Within PBE0-D3(BJ)/SMD//B3LYP-D4, the reaction of the HF2⁻ anion with SiF3–OSiH3 (model compound for SiO2) that cleaves the Si–O linkage in water (no added explicit waters, c(etchant) = 1 mol dm⁻³, via an associative pathway) (remark: this method missed its lab check; with so few waters the separated reactants lie too high, so the etchant seems too reactive) is found to have a relative free energy ΔG of the adduct IM1 at 25 °C (separated reactants taken as zero) of -24.5 kJ/mol, a Gibbs energy change from the separated reactants to transition state 2 (formation of the Si–F bond accompanied by hydrogen transfer) at 25 °C of 37.5 kJ/mol, a ΔG(separated reactants → adduct Int2) at 25 °C of -31.6 kJ/mol, a Gibbs free energy of TS3 (Si-O bond cleavage) relative to the separated reactants at 25 °C of -24.8 kJ/mol and a Gibbs free energy of the product complex relative to the separated reactants at 25 °C of -44.5 kJ/mol.
An O atom (bonded to 4 In; 3.75 Å from the defect) at an O vacancy (charge +2; the missing O was bonded to 3 In; nearest metals In at 2.0 Å, In at 2.0 Å, In at 2.2 Å, In at 3.4 Å and In at 3.4 Å) in amorphous In-Zn oxide (In:Zn = 2:1) was studied in r2SCAN (remark: such values missed their lab check; a learned potential made the glass; the sign means little, as η is near 1), where its ¹⁷O quadrupolar coupling constant C_Q equals 2.38 MHz and its EFG asymmetry parameter η equals 0.98.
The Ga–N complex (Ga_Zr–N_O) in monoclinic zirconia (q = -1, S = 1/2, 3-fold coordinated O site with a mean Zr–O distance of 2.09 Å, approximate C1 symmetry) was studied in PBEsol on HSE06 geometries (remark: this charge is never the stable one), where its total spin population on the Ga atoms equals 0.00 electrons, its total spin population on the N atoms equals 0.82 electrons, its total spin population on the O atoms equals 0.18 electrons and its total spin population on the Zr atoms equals 0.00 electrons.
the third stable intermediate on the aqueous H2PO4⁻ pathway for Si-N bond breaking in Si(NH2)2(OH)-N(SiH3)2 as a cluster model of silicon nitride (3 further explicit waters, etchant at 1 mol/L, associative path; at this point: adduct) was studied in ωB97M-V/SMD//B3LYP-D4, where its bond order (Wiberg) of the Si–N linkage to the departing fragment equals 0.36, its q_IAO(central Si) equals 1.78 e and its IAO partial charge of the leaving nitrogen atom equals -1.12 e.
Within r2SCAN, wurtzite AlN with Si on 8.33% of the cation sites and C on 8.33% of the anion sites (stress-free, one quasi-random Al44Si4C4N44 cell, lowest unconstrained path found for polarization reversal in 48 formula units) (remark: not checked against measurements) is found to have a ΔEsw (switching barrier) of 93.4 meV per formula unit.
Within PBEsol ΔSCF on r²SCAN+rVV10 geometries, an N atom (in C2H6N; bonded to 2 C, and to Hf of the surface) of the adsorbed product of the step Ta(NMe2)5 → Ta(NMe2)4* + NMe2* on clean (-111)-oriented monoclinic HfO2 surface (adsorbate coverage of 0.76 per nm²) (remark: its lab check passed, but had no case like this; the product may have lower forms) is found to have a N 1s core-level binding energy (CLBE, from the surface's pre-adsorption vacuum level, aligned to one measured peak) of 402.38 eV.
Within HSE06, Tc substituting for In (Tc_In) in bixbyite indium oxide (charge +3, spin 1/2, on the In site with 6 O at a mean 2.19 Å, about C2 symmetry, nucleus: In with 5 O at 2.08 to 2.20 Å, 3.48 Å from the atom with the most spin, mean of 2 alike) (remark: the isotropic part lacks core polarization) is found to have an A_iso(¹¹⁵In) of 23.3 MHz and a ¹¹⁵In anisotropic HF coupling A_aniso (A∥ = A_iso + 2A_aniso) of 0.76 MHz.
Within RPBE, Mo on Ag's site next to a vacancy of Ag in Ag (Fm-3m) (in the lowest form on its migration path) is found to have a local moment of the impurity atom of 2.8 μ_B and a ΔM_tot (defective minus pristine cell) of 3.7 μ_B.
The C–Zr complex (C_Si–Zr_Si) in low quartz (silica) (charge -1, spin 1/2, about C1 symmetry, nucleus: O with 1 C at 1.37 Å and 1 Si at 1.62 Å, 1.37 Å from the atom with the most spin) was studied in DD-PBE0 on HSE06 geometries (remark: a lower, rearranged state exists), where its a_iso(¹⁷O) equals -5.83 MHz, its ¹⁷O anisotropic hfi parameter (A∥ − a)/2 equals -15.3 MHz, its ¹⁷O quadrupole coupling constant equals -8.68 MHz and its site spin magnetisation (Voronoi-cell integration) equals 0.075 electrons.
Within r2SCAN, the recoil ejection of H from the surface of clean Ge(100)-p(2×2) (buckled dimers) + 0.8 HCl/nm² (H atom 0.52 Å below the topmost atom, with 1 H-Ge bond to the surface, recoil along the outward surface normal, 1.28 nm² cell, 0 K) (remark: Bader's method divides the host's own bonds unreliably) is found to have a mean partial charge from Bader analysis on the germanium attached to it before momentum transfer of 0.28 e.
perovskite KTaO3 with 1 Nb for Ta in 8 formula units (stress-free, space group Pm-3m, pseudocubic axes a ≤ b ≤ c, single domain at 0 K and fixed strain) was studied in LDA (remark: the same calculation in r2SCAN+rVV10 missed its lab check; functionals disagree on whether it's polar; the soft mode is very sensitive to the pseudopotentials), where its Tr(ε_static)/3 equals 412, its static dielectric constant along a equals 412, its static relative permittivity along the b axis equals 412 and its static permittivity parallel to the c axis equals 412.
Within r²SCAN+rVV10//rev-vdW-DF2, the reaction MoHCp(CO)3* → MoCp(CO)3* + H* on Mo(110) precovered with 1.7 (Cp) per nm² (1.75 nm² of surface per periodic cell) (remark: the same calculation in rev-vdW-DF2 missed its lab check on clean surfaces' barriers) is found to have a transition-state energy referenced to the vapor-phase reactant of -6.20 eV.